Nb₂SnZr₇C₄N₆ in Cm, far pair / PBEsol / density of states within about 0.4 eV of the Fermi level: 0.294 states/eV per atom
Nb₃CoS₆ in P6₃22, Cu-on-Co substitution, 1 in 4 / r²SCAN / density of states within about 0.4 eV of the Fermi level: 0.423 states/eV per atom